DFT results

the reaction Ru(CH2CHCHCH2)(PhEt)* + O* → Ru(CH2CHCHCH)(PhEt)* + OH* on Ru(0001) precovered with 5.0 O per nm² (1.59 nm² cell, PhEt: ethylbenzene) was studied in optB88-vdW//rev-vdW-DF2 (remark: the same calculation in rev-vdW-DF2 missed its lab check on clean surfaces' barriers; the clean surface's cell may differ in width), where its energy of the transition state less that on the clean surface, both relative to the gas equals 1.03 eV. Within r2SCAN+rVV10//rev-vdW-DF2, the reaction Mo(N(CH3)2)4* → Mo(N(CH3)2)3* + N(CH3)2* on Mo(110) precovered with 14.3 Zn per nm² (1.75 nm² cell) (remark: the same calculation in rev-vdW-DF2 missed its lab check on clean surfaces' barriers; DFT didn't follow the whole path; it binds differently on the clean surface) is found to have an energy of the transition state less that on the clean surface, both relative to the gas of 3.56 eV. Within RPBE//rev-vdW-DF2, the reaction Rh(CH2CHCHCH2)(Cp)* → Rh(CH2CHCCH2)(Cp)* + H* on Rh(211) precovered with 7.9 NH per nm² (1.78 nm² cell) (remark: it binds differently on the clean surface) is found to have an energy of the transition state less that on the clean surface, both relative to the gas of 2.78 eV.